crystal; system; theory; normal translational energy En of H at time 38.53 fs [eV]
(0001)-oriented beta-Si3N4 with 6.0 OH plus 6.0 NH per nm² of surface; recoil ejection of H from the surface, H coordinated to 1 N of the surface and sitting 0.69 Å below the top atom, one run after a 5.403 eV kick straight out along the normal, lateral cell area 1.50 nm², 0 K; r²SCAN molecular dynamics; 0.24